{"formula": "AgYBaSTeSe", "sg": "Cmc21, no. 36", "xc": "PBEsol", "volumetric mass density [g/cc]": 6.001, "average nearest-neighbor distance [Å]": 2.721, "lattice parameter along the a axis [Å]": 4.255, "lattice constant b [Å]": 14.18, "c lattice constant [Å]": 10.51, "average nearest-neighbor distance around Se (CN = 3) [Å]": 2.784}
{"formula": "ScSb3Se2Te4", "sg": "R3m, no. 160", "xc": "HSE06", "calculated band gap [eV]": 0.48}
{"formula": "ScSb3Se3Te3", "sg": "Pm, no. 6", "xc": "r²SCAN+rVV10", "calculated lowest direct bandgap [eV]": 0.785}
{"formula": "Al2Ga2In3N7", "sg": "I-4m2, no. 119", "xc": "TPSS", "remark": "doubtful: it includes the strain energy of another functional's geometry", "formation enthalpy [eV atom⁻¹]": -0.46}
{"formula": "macedonite (TiPbO3)", "case": "uniaxial [100] strain of +2%", "xc": "DD-r²SCANH", "calculated band gap [eV]": 3.32}
{"formula": "Mg5Pd", "sg": "P4/mmm", "xc": "EAM (force field)", "remark": "doubtful: it relaxed to a cell whose proportions differ from the given one's by over 8%", "elastic constant C44 [GPa]": 27.24, "Poisson's ratio (Voigt–Reuss–Hill average)": 0.309, "longitudinal acoustic velocity (polycrystalline average) [km s⁻¹]": 4.862, "shear sound speed (polycrystalline) [km s⁻¹]": 2.554, "θD^el [K]": 307.3}
{"formula": "NbTaSr2F14", "sg": "Pm, no. 6", "case": "biaxially strained by +0.75% in the (001) plane", "xc": "PET-OMAD-S+D3(BJ) (machine-learned potential)", "strain energy [meV/atom]": 0.454, "mean biaxial stress (tension positive) [GPa]": 0.735}
{"formula": "AuCuTlRbI4", "sg": "C2, no. 5", "xc": "PBEsol", "remark": "doubtful", "average electron effective mass [m₀]": 1.27}